Computed values

ordered Ba₀.₂₅Sr₀.₇₅Cl₂ (Pm3̄m, No. 221) by hybrid DFT (HSE06) (remark: doubtful: it includes the strain energy of another functional's geometry) → energy of mixing from SrCl2 and BaCl2 in the Fm-3m structure 6.235 meV/atom